First-principles data

A substitutional Bi impurity neighboring a substitutional Bi impurity in Ge (at the measured lattice, charge 0, atom: Bi with 6 Ge at 2.66 to 3.21 Å and 1 Bi at 3.30 Å, part of the defect) was studied in r²SCAN ΔSCF (remark: such values missed their lab check, which had only other elements; one k-point can split like atoms by about 0.3 eV; the frozen core may make Bi's shifts too large), where its Bi 4f binding energy minus that of bismuth substituting for germanium in charge state +1 equals -0.84 eV, its initial-state contribution to the Bi 4f core-level shift relative to substitutional Bi on the Ge site in charge state +1 equals -0.71 eV and its final-state contribution to the Bi 4f core-level shift relative to Bi on the Ge site in charge state +1 equals -0.13 eV.